r2SCAN run on a Si dangling bond (backed by three O) near the interface of nitrided SiO2 on Si0.75Ge0.25(110) strained to Si, 6.1 Å into the amorphous SiO2 from interface 1, total charge 0, reaction: Si• + HF → Si-F + H (remark: one path at one site in one model; the released atom ends up bonded, not free; the reactants have a lower arrangement; only H's modes are counted; not checked against measurements) finished: zero-point vibrational energy (ZPVE) correction to the forward barrier height, with H = -0.148 eV, ZPE correction to E_a,fwd with D in place of H = -0.104 eV, zero-point energy correction to the reverse barrier for hydrogen = -0.086 eV, zero-point contribution to the barrier of the back reaction with deuterium = -0.061 eV, ΔZPE of reaction for H = -0.062 eV, reaction ZPE change, products minus reactants, with D = -0.044 eV